{"formula": "the reaction SiH3CH3* → CH3* + SiH3* on Si-terminated tetragonal MoSi2(112) precovered with 9.7 CO per nm²", "case": "1.24 nm² cell", "xc": "harmonic transition-state theory on optB88-vdW//rev-vdW-DF2", "remark": "the same calculation in rev-vdW-DF2 missed its lab check on clean surfaces' barriers; the layer has a lower arrangement that the search missed; the barrier may be too high, as the path starts above the reactants' lowest state; the surface itself rearranges; counts from the reactant's rearranged layer; the top may be too high, as its layer is in a higher form than the reactant's; may include a further rebuilding of the surface; only an estimate, as no saddle converged", "common logarithm of the reaction probability per surface collision from the gas phase at 300 °C, layer blocking not included": -20.5}
{"formula": "amorphous Ga-Zn oxide (Ga:Zn = 1:2)", "case": "O atom (of a hydroxyl; neighbours Ga at 1.91 Å (which has 4 O), Zn at 2.02 Å (4 O); H at 0.984 Å; 0.98 Å from the defect) at interstitial H (charge +1; as a hydroxyl; nearest metals Ga at 2.5 Å, Zn at 2.5 Å, Zn at 2.8 Å, Ga at 3.0 Å and Zn at 3.3 Å), 1 eV broadening, energy scale calibrated to ZnO's measured peak", "xc": "r2SCAN with half a core hole", "remark": "not checked against measurements; a learned potential made the glass; includes a lasting rearrangement of the glass", "absolute height of the 1st of 2 peaks in the oxygen K-edge absorption spectrum [Mb]": 0.94, "σ_abs at O K-edge peak 2 of 2 [Mb]": 1.53}
{"formula": "amorphous Ga-Zn oxide (Ga:Zn = 2:1)", "case": "Ga atom (bonded to 4 O; 2.96 Å from the defect) at an O vacancy holding one H (charge +1; as H on metal; the missing O was bonded to 3 Ga; nearest metals Ga at 1.7 Å, Ga at 2.1 Å, Ga at 3.0 Å, Ga at 3.0 Å and Zn at 3.1 Å)", "xc": "LAK on r2SCAN geometries", "remark": "such values missed their lab check; a learned potential made the glass", "gallium-71 quadrupolar coupling C_Q [MHz]": 26.2}
{"formula": "β-gallium(III) oxide", "sg": "C2/m", "case": "O(i), net magnetization 1 μB (q = +1), 0 μB (q = 0)", "xc": "HSE06", "remark": "the host also self-traps holes; such barriers missed their lab check, and real ones can be far lower", "Eb,p (classical, CC diagram, q = 0 before capture) [eV]": 0.00, "Marcus barrier for valence-band hole capture by the 0 charge state [eV]": 0.00}
{"formula": "low-cristobalite SiO2(101) (single-silanol coverage: 4.9 nm⁻²)", "case": "band of the Si-O stretch of O bonded to Hf and Si (mixed with the Hf-O stretch of O bonded to Hf and Si; one mode per cell) at the reacting site before the step O-HfCl3* + glycol → O-HfCl2(OCH2CH2OH)* + HCl (earlier: HfCl4 binds at O-H and loses Cl as HCl), 1.6 nm² surface cell", "xc": "PBEsol", "remark": "not checked against measurements", "IR band intensity per simulation cell (electric field along the surface normal) [km/mol]": 390}
{"formula": "clean InP(110)", "case": "reaction GaCl3(g) → GaCl2* + Cl* (dissociative adsorption; GaCl2 goes to the P atom and Cl to the In atom) at two bonded surface atoms (bare In and bare P), 1.47 nm² cell", "xc": "rev-vdW-DF2//r2SCAN+rVV10", "remark": "not checked against measurements", "adsorption energy before reaction (negative if bound) [eV]": -2.25, "reaction energy relative to the separated reactants [eV]": -1.71}
{"formula": "cerium-doped Hf0.5Zr0.5O2 in the polar Pca2_1 phase, Ce on 12.5% of cation sites", "case": "Hf14Zr14Ce4O64 SQS (one configuration), (111) film strained biaxially by 0%, collective polarization reversal, o-t-o path", "xc": "r2SCAN+rVV10", "mean distance moved by the anions relative to the cations [Å]": 0.537, "mean effective charge of an anion over its switching displacement [e]": -1.94}
{"formula": "initially clean Al(110) with 2.2 O atoms added per nm²", "case": "recoil ejection of O from the surface, O recoil perpendicular to and away from the surface, outermost site, 3 O–Al surface bonds, cell area 0.90 nm², 0 K", "xc": "r2SCAN", "mean length of its O-Al bonds to the surface before the kick [Å]": 1.84, "atoms-in-molecules (AIM) charge on the kicked O before the impulse [e]": -1.77, "average Bader charge on the bonded Al neighbours prior to recoil [e]": 0.84}
{"formula": "a bilayer of GaSe-type Ga2SSe (S-Ga-Ga-Se from the bottom) on HfS2 in AbC AbbA stacking", "case": "sites lettered from the bottom, anions in capitals, strained to a common lattice", "xc": "optB86b-vdW", "remark": "not checked against measurements; sensitive to the choice of valence shells", "van der Waals gap (distance between facing atomic planes) [Å]": 3.004}
{"formula": "Co(CO)4* dissociation to Co(CO)3* and CO* on Co–Si-terminated CoSi(100) with an adlayer of 20.5 Co atoms nm⁻²", "case": "supercell area of 1.17 nm²", "xc": "harmonic transition-state theory on RPBE//rev-vdW-DF2", "remark": "may be too fast, as any rise to the separated fragments isn't counted", "log10 of the reactive sticking coefficient at 300 °C": 0.0}
{"formula": "N_Si–H complex near the Si(001)/Si3N4 interface", "case": "d_int = 9.0 Å (in Si, from interface #2)", "xc": "TASK", "remark": "one site in one model; shallow levels aren't counted; the passivant doesn't stay bonded at the defect", "stable charge state throughout the Si band gap [e]": 0.00}
{"formula": "dissociative electron capture by gaseous Hf(GeH3)Cl3 to give Hf(GeH3)Cl2⁻ and atomic chlorine", "xc": "CCSD(T)//ωB97X-D3(BJ)", "remark": "not checked against measurements; a ground state's spin is unsure", "thermodynamic threshold (T = 0 K) [eV]": 3.97}
{"formula": "quartz-type germania", "case": "Va(O), net magnetization 1 μB (q = +1), 0 μB (q = 0), metastable geometry for q = +1", "xc": "HISS", "remark": "one charge is never the lowest (negative U); such values missed their lab check", "Franck–Condon shift dFC in charge state +1, from the geometry of charge state 0 [eV]": 1.41, "Huang–Rhys factor on the q = +1 potential energy surface, starting from the q = 0 structure": 60, "effective phonon energy ħΩ in charge state +1, along the +1/0 configuration coordinate [meV]": 20, "Franck–Condon shift dFC in charge state 0, from the geometry of charge state +1 [eV]": 2.10, "Huang–Rhys factor on the q = 0 potential energy surface, starting from the q = +1 structure": 58, "effective phonon energy ħΩ in charge state 0, along the +1/0 configuration coordinate [meV]": 33}
{"formula": "bare Pt(111) surface", "case": "ordered monolayer of the sulfonic acid C6H6O3S (R-SO3H → RSO3* + ½ H2, R = phenyl), 3.75 × 10¹⁴ molecules/cm², 1 per cell", "xc": "r2SCAN+rVV10 on rev-vdW-DF2 geometries", "remark": "not checked against measurements; includes a rearrangement of the surface", "SAM formation energy per molecule vs the unfunctionalized surface and gas-phase precursor (negative if exothermic) [eV]": -0.95}
{"formula": "the reaction Ru(acac)3* → Ru(CH3C(O)CHC(CH2)O)(acac)2* + H* on Ru(0001) precovered with 3.1 C2H5 per nm²", "case": "1.59 nm² cell, acac: acetylacetonate", "xc": "harmonic transition-state theory on r2SCAN+rVV10//rev-vdW-DF2", "remark": "the same calculation in rev-vdW-DF2 missed its lab check on clean surfaces' barriers; may be too fast, as any rise to the separated fragments isn't counted", "log₁₀ of the forward rate constant kf (s⁻¹) at 200 °C": 8.4, "log₁₀ of the forward rate constant kf (s⁻¹) at 300 °C": 9.1, "log₁₀ of the forward rate constant kf (s⁻¹) at 400 °C": 9.7}
{"formula": "fluorinated (-111) face of monoclinic-phase HfO2 carrying 18.3 fluorine atoms per square nanometer", "case": "F atom (bonded to Si, and to Hf of the surface) of intact adsorbed SiF4, adsorbate coverage of 0.76 per nm²", "xc": "r2SCAN on r2SCAN+rVV10 geometries", "remark": "the surface is metastable, as it has a lower form", "ground-state Bader charge of F [e]": -0.83, "F Bader charge (core-hole state, incl. hole charge) [e]": -0.02, "adsorbate's uptake of Bader electrons in response to core ionisation (overstates the charge transfer)": 0.07}